Task: estimate the r2SCAN+rVV10, harmonic result for PdSbAs (space group P213).
Answer: one-dimensional root-mean-square displacement of antimony at 298 K from dispersion-corrected r2SCAN 0.0755 Å

Task: estimate the r2SCAN+rVV10, harmonic result for CuPt-ordered In2SbAs.
Answer: one-dimensional root-mean-square displacement of antimony at 298 K from dispersion-corrected r2SCAN 0.1173 Å